DFT results

According to rev-vdW-DF2, Rh(CH2CHCH2)(CO)2 adsorbed on Rh(211) already carrying 7.5 O adatoms per square nanometre (surface cell area 1.07 nm²) (remark: this method missed its lab check on clean surfaces; the layer rearranges into a higher form than its reference, and a lower one may exist; it binds differently on the clean surface) has an adsorption energy penalty vs. the clean surface (positive = weaker binding) of 1.85 eV.
According to r2SCAN+rVV10//rev-vdW-DF2, HI/Ru(0001) with 1.3 preadsorbed C6H5C2H5 per nm² (1.59 nm² cell, PhEt: ethylbenzene) (remark: the same calculation in rev-vdW-DF2 missed its lab check on clean surfaces; an adsorbed state may be short-lived; the clean surface's cell may differ in width) has an adsorption energy penalty vs. the clean surface (positive = weaker binding) of 0.00 eV.